DFT results

the gas-phase reaction GeCl2(OiPr)2 → GeCl2(OiPr) + OiPr was studied in a collision-limit estimate on r²SCAN-D4//PBE0-D3(BJ) (remark: not checked against measurements), where its upper-bound log10 k(p→∞) at 200 °C, with k in s⁻¹ equals -16.8, its upper-bound log10 k(p→∞) at 300 °C, with k in s⁻¹ equals -10.3 and its upper-bound log10 k(p→∞) at 400 °C, with k in s⁻¹ equals -5.7.